First-principles data

Cl in place of Co at the CoSi(001) (B20)/Ti(0001) coincidence interface, 1.15 nm² of interface per solute atom, supercell with 6:15 surface cells, rotation angle 0°, in-plane strains in Ti of 3.4% and -0.5%
functional: r²SCAN
remark: not checked against measurements; an idealized interface, with no sites tried inside the Ti; the partner has distorted; r2SCAN probably overstates its magnetism; a lower, rearranged form isn't counted; the host has moments that may be an artifact; the interface was relaxed in a higher electronic state; the conductor would break within itself first
E_seg^FS, substitutional solute from bulk CoSi to the CoSi fracture surface (negative = bound): -7.78 eV